Calculated properties

With HSEsol, we obtain for monoclinic Au2Ag2Ga (C2/c) a calculated band-gap energy of 0.0 eV.
Calculations on NiCoPd3Al (P-6m2) (on the lattice of NiAuPd3Al) with DFT-LDA yield a DOS within ~0.2 eV of EF of 1.206 states/eV per atom, a spin polarization near EF of -68.40 % and a largest atomic spin magnetic moment of 1.924 μ_B.
Calculations on tetragonal Zr4Ir4FeCoNi2Al4 (I-42m) with BEEF-vdW yield a calculated band-gap energy of 0.0 eV.
With HSE06+BSE, we obtain for Mg4SnSiO8 (P3m1) an electron–hole binding energy of the lowest direct excitonic state of 0.769 eV and a refractive index at 589 nm including excitonic effects of 1.855.